DFT results

In3Ga2Al3As8 in Cm, #8, Cd(Ga) center (site 1 of 2), 1/6 substitution
functional: HSE
energy of substitution: 1.32 eV

W3Mo in C2/m, #12, Nb(Mo) center, 1/8 substitution
functional: HSE
energy of substitution: -0.41 eV

W6PtNi in P4/mmm, Li substituting for Ni, 1 in 4
functional: GGA-PBEsol
energy of substitution: 1.51 eV

SiGe in P-4m2, #115, As(Ge) center (next to 4 Si), 1/32 substitution
functional: r2SCAN+rVV10
remark: doubtful: it includes the strain energy of another functional's geometry
energy of substitution: 0.43 eV

Ga7Al3 in P-1, #2, Sn(Ga) center (site 4 of 4), 1/28 substitution
functional: SOGGA
remark: doubtful: it includes the strain energy of another functional's geometry
energy of substitution: 0.23 eV

Ti4WC4N in R-3m, O substituting for N, 1 in 4
functional: GGA-PBEsol
energy of substitution: -1.73 eV

Ag2GaSnSe4 in I-4, #82, Li(Ag) center (site 1 of 2), 1/10 substitution
functional: HSE
energy of substitution: -1.91 eV

RhBO3 in R-3c, #167, Ru(Rh) center, 1/8 substitution
functional: HSE
remark: doubtful: it includes the strain energy of another functional's geometry
energy of substitution: 0.00 eV